Calculated properties

amorphous HfO2 with 6.7 OH per nm², surface Hf atom (bonded to 7 O, and to F of the adsorbate; 1.6 Å below the adsorbate-free surface's top heavy atom) beside intact adsorbed SiF2, coverage 0.84 per nm²
functional: PBEsol ΔSCF on r2SCAN+rVV10 geometries
remark: its lab check passed, but had no case like this; one small patch, and a learned potential made the glass; less sure for a transition metal in a compound
core-level Hf 4f7/2 binding-energy shift (relative to the substrate's own line): 0.92 eV